Within HSE, Na2ZnSiSe4 in P4/nbm is found to have a theoretical band gap of 2.58 eV.
Hf11TiN16 in P-4 was studied in r2SCANh, where its theoretical fundamental gap including spin–orbit effects equals 1.65 eV, its ρ equals 12.45 g/cm3 and its energy relative to competing phases equals 109 meV/atom.